First-principles data

the gas-phase dissociative ionization e⁻ + AlH(NMe2)2 → Al(NMe2)2 + H⁺ + 2 e⁻ was studied in ωB97M-V//ωB97X-D3(BJ) (remark: not checked against measurements), where its reaction threshold energy from thermochemistry at 0 K equals 17.27 eV.